First-principles data

ordered Al0.5Ga0.5P0.25As0.75 (space group Pm) / HSE06@PBE / calculated band gap: 2.0 eV
SrSiSb (space group R3) / PBE / calculated band gap: 0.0 eV
WTe2, two-dimensional structure, biaxial in-plane strain ε = +1% / PBEsol / calculated band gap: 0.0 eV
KSr2AsI2 (space group P-6m2), lattice parameters set to RbSr2AsI2 values / HSE06@PBE / calculated band gap: 1.6 eV
Ta2N (space group P6_3/mmc), lattice parameters set to Re2N values / RPBE / calculated band gap: 0.0 eV; vs lab value: unstrained Ta2N (phase not stated): band gap = 0 eV (metallic, no gap)
RbCdF3 (space group Pm-3m), lattice parameters set to CsCdF3 values / HSE06 / calculated band gap: 5.1 eV
InS (space group C2/m), under 1.5 GPa / vdW-DF-cx / calculated band gap: 0.0 eV; vs lab value: InS (β, orthorhombic, Pnnm) at ambient pressure: band gap = 2.07 eV (indirect)
HfNbSe4 (space group P2/m), under 4 GPa / r²SCAN+D3(BJ) / calculated band gap: 0.0 eV